According to r²SCAN+rVV10, the band of the antisymmetric Si-N stretch of N bonded to Hf and two Si (one mode per cell) at the reacting site after the step N-HfCl3* + N2H4 → N-HfCl2(NHNH2)* + HCl (earlier: HfCl4 binds at N-H and loses Cl as HCl) on β-Si3N4(0001) with surface densities of 6.0 nm⁻² for NH2 and 6.0 nm⁻² for NH (A_cell = 1.5 nm²) (remark: the product may have lower forms) has a mean internuclear distance r of the bonds taking part in the stretch of 1.699 Å, an axial component of the bond's Cartesian interatomic force constant of 19.9 eV/Å² and a contribution of the assigned motion to the band of 66 %.